Simulation summary

With r2SCAN + spin-orbit coupling, we obtain for CB electrons in soddyite (U2SiO8·2H2O) (remark: The electrons are so heavy that they may hop rather than move in bands, which the calculation assumes) a Seebeck coefficient at 600 K (doping 1e+18 per cm³) of -841 μV/K, a Seebeck coefficient at 600 K (doping 1e+19 per cm³) of -642 μV/K, a Seebeck coefficient at 600 K (doping 1e+20 per cm³) of -444 μV/K and a Seebeck coefficient at 600 K (doping 1e+21 per cm³) of -244 μV/K. With r2SCAN + spin-orbit coupling, we obtain for tetragonal Zr2Pt2InSb in I-42d (remark: The undoped crystal's own electrons and holes change the coefficient by 10 μV/K or more up to 10¹⁹ per cm³ at 900 K, and the second set's often at heavier doping and lower temperature too. Those values hang on the gap, and on giving electrons and holes the same relaxation time. HSE06 gives these bands a gap of 1.16 eV) a undoped conductivity over relaxation time (a, 600 K) of 0.00084 ×10¹⁸ per Ω m s, a undoped conductivity over relaxation time (a, 900 K) of 0.034 ×10¹⁸ per Ω m s, a undoped conductivity over relaxation time (c, 600 K) of 0.00083 ×10¹⁸ per Ω m s and a undoped conductivity over relaxation time (c, 900 K) of 0.031 ×10¹⁸ per Ω m s. Calculations on pyrite-type PtP2 in Pa-3 with hybrid DFT (HSE06) yield an electronic permittivity of 16.2, a refractive index of 4.02, a birefringence of 0.000, a reflectance below the gap of 0.362 and an electronic polarisability of 9.35 Å³ per formula unit. With DFT (r2SCAN), we obtain for TiSi2O6 in C2/c (at 300 K) a lattice thermal conductivity (a) of 8.7 W/(m K), a lattice thermal conductivity (b) of 8.8 W/(m K) and a lattice thermal conductivity (c) of 14 W/(m K). With r2SCAN+rVV10, we obtain for In3AsTe3 in Cm (at 600 K) a cubic forces at classical thermal displacements percent of harmonic of 28, a four phonon percent of heat carrying phonons scattering of 34 and a tunnelling percent of conductivity of 8. With DFT (r2SCAN), we obtain for InVO4 in Cmcm a band gap's slope at 300 K of -0.68 meV/K, a band gap's zero point shift of -478 meV, a band gap's shift at 300 K of -594 meV, a band gap's change from 0 to 300 K of -116 meV and a mean electronic permittivity of 3.90. With DFT (r2SCAN), we obtain for cubic TaRuAs in F-43m an energy above hull of 0.0 meV/atom, a cohesive energy of 6.23 eV/atom, a density of 11.35 g/cm³ and a formation energy with spin-orbit coupling of -0.520 eV/atom. Calculations on orthorhombic germanium dioxide (GeO2) in Pna2_1 with DFT (r2SCAN) yield a rms displacement along one axis at 0 K (Ge) of 0.039 Å and a rms displacement along one axis at 0 K (O) of 0.063 Å.